| Crystal | Symmetry | Functional | Remark | Result |
|---|---|---|---|---|
| In3Al2P4Sb | R3m, no. 160 | r2SCAN+rVV10 | - | me* 0.12 m₀ |
| NbNi5 | Cmmm, no. 65 | HSE06 | without LO-TO splitting | highest-frequency Γ mode without LO–TO splitting 264 1/cm |